First-principles data

r²SCAN+rVV10 run on ZnCdCs2Sb2 in Ibam finished: colour CIELAB (L*) = 69, colour CIELAB (a*) = -4, colour CIELAB (b*) = -7, colour CIELAB (C*) = 8
r²SCAN+rVV10 run on InSr2As2 in Cmc2_1 finished: colour CIELAB (L*) = 63, colour CIELAB (a*) = 0.00, colour CIELAB (b*) = -6, colour CIELAB (C*) = 6
r2SCAN run on Al4Ni2Sc5 in Pbam finished: colour CIELAB (L*) = 78, colour CIELAB (a*) = -1, colour CIELAB (b*) = 2, colour CIELAB (C*) = 2
r²SCAN+rVV10 run on PdPbAg2Br8 in P2/m finished: colour CIELAB (L*) = 56, colour CIELAB (a*) = 7, colour CIELAB (b*) = 24, colour CIELAB (C*) = 25
r2SCAN run on SrMg6In4 in P-6m2 finished: colour CIELAB (L*) = 87, colour CIELAB (a*) = 1, colour CIELAB (b*) = -4, colour CIELAB (C*) = 4
r²SCAN+rVV10 run on La6TeBr8 in R-3 finished: colour CIELAB (L*) = 69, colour CIELAB (a*) = 5, colour CIELAB (b*) = 4, colour CIELAB (C*) = 7
r2SCAN run on Tl3U in Pm-3m finished: colour CIELAB (L*) = 87, colour CIELAB (a*) = -1, colour CIELAB (b*) = 6, colour CIELAB (C*) = 6
r2SCAN run on SnGaPd2Sr in P4/nmm finished: colour CIELAB (L*) = 85, colour CIELAB (a*) = -2, colour CIELAB (b*) = 15, colour CIELAB (C*) = 15
r2SCAN run on KH2C10O8S4 in P-1 finished: colour CIELAB (L*) = 46, colour CIELAB (a*) = -8, colour CIELAB (b*) = 7, colour CIELAB (C*) = 10
r2SCAN run on TlSr2Na2 in I4/mmm finished: colour CIELAB (L*) = 85, colour CIELAB (a*) = 0.00, colour CIELAB (b*) = 12, colour CIELAB (C*) = 12
r2SCAN run on ZnPt6Ta in P4/mmm finished: colour CIELAB (L*) = 81, colour CIELAB (a*) = 0.00, colour CIELAB (b*) = -6, colour CIELAB (C*) = 6
r2SCAN run on ZnAgMgY in F-43m finished: colour CIELAB (L*) = 68, colour CIELAB (a*) = 18, colour CIELAB (b*) = -5, colour CIELAB (C*) = 19
r2SCAN run on AlV2Ti in F-43m finished: colour CIELAB (L*) = 76, colour CIELAB (a*) = 3, colour CIELAB (b*) = 0.00, colour CIELAB (C*) = 3
r2SCAN run on Nb2YbLiO6F in I-4m2 finished: colour CIELAB (L*) = 37, colour CIELAB (a*) = 0.00, colour CIELAB (b*) = -4, colour CIELAB (C*) = 4
r2SCAN run on In5RhSc6 in Cmmm finished: colour CIELAB (L*) = 75, colour CIELAB (a*) = 2, colour CIELAB (b*) = 1, colour CIELAB (C*) = 3
r2SCAN run on Mg2Ga in P-62c finished: colour CIELAB (L*) = 90, colour CIELAB (a*) = 0.00, colour CIELAB (b*) = -2, colour CIELAB (C*) = 2
r2SCAN run on In3Pd4MgBa2 in P-4m2 finished: colour CIELAB (L*) = 84, colour CIELAB (a*) = -3, colour CIELAB (b*) = 22, colour CIELAB (C*) = 22
r2SCAN run on GaCu2Pd4Sr in R-3m finished: colour CIELAB (L*) = 79, colour CIELAB (a*) = 0.00, colour CIELAB (b*) = 4, colour CIELAB (C*) = 4
r2SCAN run on RuEuGe in P4/nmm finished: colour CIELAB (L*) = 71, colour CIELAB (a*) = 4, colour CIELAB (b*) = -1, colour CIELAB (C*) = 4
r2SCAN run on Zn2RuLa in Pnma finished: colour CIELAB (L*) = 78, colour CIELAB (a*) = -1, colour CIELAB (b*) = 1, colour CIELAB (C*) = 1
r2SCAN run on Sn2Al2Y3 in Immm finished: colour CIELAB (L*) = 76, colour CIELAB (a*) = -2, colour CIELAB (b*) = 4, colour CIELAB (C*) = 5
r2SCAN run on SnPtY in Pnma finished: colour CIELAB (L*) = 71, colour CIELAB (a*) = 2, colour CIELAB (b*) = 3, colour CIELAB (C*) = 3
r2SCAN run on In2ZnIr2NiZr3 in Amm2 finished: colour CIELAB (L*) = 79, colour CIELAB (a*) = -2, colour CIELAB (b*) = 2, colour CIELAB (C*) = 3
r2SCAN run on ZnIn2 in I4/mcm finished: colour CIELAB (L*) = 96, colour CIELAB (a*) = 0.00, colour CIELAB (b*) = 0.00, colour CIELAB (C*) = 0.00
r2SCAN run on In5Mg in P4/mmm finished: colour CIELAB (L*) = 96, colour CIELAB (a*) = 0.00, colour CIELAB (b*) = 0.00, colour CIELAB (C*) = 0.00
r2SCAN run on Rh3TmC in Pm-3m finished: colour CIELAB (L*) = 79, colour CIELAB (a*) = -6, colour CIELAB (b*) = 1, colour CIELAB (C*) = 6
r2SCAN run on Au3Ca5 in I4/mcm finished: colour CIELAB (L*) = 88, colour CIELAB (a*) = -2, colour CIELAB (b*) = 2, colour CIELAB (C*) = 3
r2SCAN run on Zn4AgRh3 in P4/mmm finished: colour CIELAB (L*) = 79, colour CIELAB (a*) = -1, colour CIELAB (b*) = 2, colour CIELAB (C*) = 2
r2SCAN run on Al3ZnMg2 in R-3m finished: colour CIELAB (L*) = 92, colour CIELAB (a*) = 0.00, colour CIELAB (b*) = -2, colour CIELAB (C*) = 2
r2SCAN run on Pt3TaCa2Ge4 in P-4m2 finished: colour CIELAB (L*) = 77, colour CIELAB (a*) = 0.00, colour CIELAB (b*) = 5, colour CIELAB (C*) = 5
r2SCAN run on ZrTiBi in Cmcm finished: colour CIELAB (L*) = 76, colour CIELAB (a*) = 0.00, colour CIELAB (b*) = 2, colour CIELAB (C*) = 2
r2SCAN run on ZnRh2Fe in P4/mmm finished: colour CIELAB (L*) = 81, colour CIELAB (a*) = -3, colour CIELAB (b*) = -2, colour CIELAB (C*) = 4